Calculated properties

## a single Ru adatom on Si(111), with one F on each top Si atom
r2SCAN+rVV10 results
remark: this method missed its lab check on metal adatoms; it lies within the top layers, so is no ordinary adatom; may depend on the cell and k-mesh; an idealized termination
adatom binding energy relative to the free atom (negative = bound): -4.575 eV

## individual H atom on the (100) surface of Cu
DFT (PBEsol) results
remark: not checked against measurements
adatom binding energy relative to the free atom (negative = bound): -2.686 eV

## a single Pd adatom on one layer of pseudomorphic Pd on Mo(110)
r2SCAN+rVV10 results
remark: this method missed its lab check on metal adatoms; the added element's arrangement is assumed
adatom binding energy relative to the free atom (negative = bound): -3.364 eV

## lone Ru adatom on the Pd-alloyed Ta(110) surface, with Pd in 25% of top-layer sites
DFT (PBEsol) results
remark: the same calculation in r2SCAN+rVV10 missed its lab check on metal adatoms; the added element's arrangement is assumed
adatom binding energy relative to the free atom (negative = bound): -7.150 eV

## individual Ru ad-atom on Ru(0001) whose topmost layer has one in four atoms replaced by Zn
DFT (PBEsol) results
remark: the same calculation in r2SCAN+rVV10 missed its lab check on metal adatoms; the added element's arrangement is assumed
adatom binding energy relative to the free atom (negative = bound): -6.508 eV

## a single Ru adatom on Co(0001) with Zr in a quarter of its top layer
RPBE results
remark: the same calculation in r2SCAN+rVV10 missed its lab check on metal adatoms; the added element's arrangement is assumed
adatom binding energy relative to the free atom (negative = bound): -4.997 eV

## a single Cu adatom on W(100)
RPBE results
remark: the same calculation in r2SCAN+rVV10 missed its lab check on metal adatoms
adatom binding energy relative to the free atom (negative = bound): -3.350 eV

## W monomer on a monolayer of Ru strained pseudomorphically to Rh(111)
DFT (PBEsol) results
remark: the same calculation in r2SCAN+rVV10 missed its lab check on metal adatoms; the added element's arrangement is assumed
adatom binding energy relative to the free atom (negative = bound): -8.047 eV